Calculated properties

DFT (r2SCAN) gives a single molybdenum impurity atom in ordered Ta₀.₅Nb₀.₅C (R3̄m) a heat of solution of Mo of 0.24 eV, a heat of solution of Mo at saturation of 0.56 eV and a change of volume by one atom of Mo of -1.7 Å³.
DFT (r2SCAN) gives a dilute Mo solute in MnFeCo2 (P4/mmm) a heat of solution of Mo of 0.14 eV, a heat of solution of Mo at saturation of 0.14 eV and a change of volume by one atom of Mo of 6.6 Å³.